Simulation summary

a-HfO$_2$ with a surface OH coverage of 6.7 per nm², (cyclopentadienyl)tris(dimethylamido)zirconium adsorbed, 1.19 nm² of surface per supercell; transition-state theory on ωB97M-V//r2SCAN+rVV10 (remark: not checked against measurements; includes a rearrangement of the surface; one patch of a glass that a learned potential made); Arrhenius activation energy of molecular desorption at 250 °C 1.76 eV; log10[k$_{des}$,mol (s⁻¹)] at 150 °C 1.3; log10[k$_{des}$,mol (s⁻¹)] at 250 °C 5.4; log10[k$_{des}$,mol (s⁻¹)] at 350 °C 8.1; log10[k$_{des}$,mol (s⁻¹)] at 450 °C 10.0
Heusler Ni2HfAl in Fm-3m; RPBE + Boltzmann transport (remark: the same calculation in r2SCAN missed its lab check; the mean free path is too short for Boltzmann transport to be reliable); electron mean free path λ at 295 K, from the ρλ product and the phonon-limited resistivity 2.67 nm; current-weighted average mean free path of electrons at 295 K 3.08 nm
breaking of the Si-N bond by NH$_2$O⁻(aq) in SiN_x modeled as the cluster Si(NH$_2$)$_3$-NH$_2$, with 3 extra explicit water molecules and 1 M etchant, via an associative route; LC-ωPBE-D3(BJ)/SMD//B3LYP-D4 (remark: this method missed its lab check); ΔG$_{PC}$ relative to isolated reactants (T = 25 °C) -11.1 kJ/mol
Ru(PF$_3$)$_2$* → Ru(PF$_3$)* + PF$_3$* on Ru/Si-terminated RuSi(110) with the CsCl structure; optB88-vdW//rev-vdW-DF2 (remark: this method puts whole depositions too far uphill); reaction energy E$_{rxn}$, non-interacting separate adsorbates 0.34 eV